According to PBE, Al3B2P2As3 (R3m) (-1% biaxial strain in the (11-20) plane) has a hole mass (harmonic mean over directions) of 0.295 m_e, an energy relative to the unstrained cell of 2.451 meV/atom and a mean in-plane stress, positive in tension of -2.104 GPa. According to PBEsol, BaPd2CSe (P4mm) (+2% biaxial strain in the (100) plane) has a calculated band gap of 0.00 eV. At the SevenNet-l3i5 (machine-learned potential) level, Sr2NbSnO6 (C2/m) shows a bulk modulus of 121 GPa. At the SevenNet-0 (machine-learned potential) level, Ba2TiPbO6 (P4/mmm) (at 7.5 GPa) shows a volume of 14.0 Å³ per atom. At the PBE level, Mo4NiP (P4/mcc) shows a volume of 14.1 Å³ per atom. According to PET-OMat-S (machine-learned potential), CoPt4Ni3 (P4mm) has a formation energy of -0.05 eV per atom. According to HSE06@PBE, MgZn2S3 (Imm2) has a calculated smallest direct gap of 3.842 eV. At the r2SCAN level, Li2SO (P63mc) shows a hole mass (harmonic mean over directions) of 1.134 m_e. At the r2SCANh level, ScGaO3 (P63/mmc) (+2% biaxial strain in the (0001) plane) shows a calculated band gap of 4.32 eV. At the PET-OMat-S (machine-learned potential) level, Ge7Si (Cmm2) (+2% biaxial strain in the (001) plane) shows an energy relative to the unstrained cell of 7.706 meV/atom and a mean in-plane stress, positive in tension of 2.539 GPa. According to PET-OMat-S (machine-learned potential), Fe3NiO4 (Pmmm) (-1% biaxial strain in the (001) plane) has a volume of 10.3 Å³ per atom. According to LDA, ZrMn6Al3As3 (P-6m2) has a net magnetic moment of 0.81 μB per atom.